First-principles data

Q: What does DFT (PBEsol) give for a (100)-oriented CuCN2 surface in Cmcm (5.9 Å slab) (remark: doubtful: the cells may differ in a second way, such as a distortion that only some of them made, so their differences needn't come from the stated change)?
A: The mean density of states in a window of roughly ±0.4 eV centred on E_F is 0.262 states/eV per atom.